Formula & System & Theory & Remark & E_seg,min (from a substitutional site in bulk NiSi, negative if bound) [eV] \\
\hline
Cl on the Si site at the (110) twin boundary in MnP-type NiSi & A = 0.68 nm² per solute & DFT-PBEsol & not checked against measurements & -0.41 \\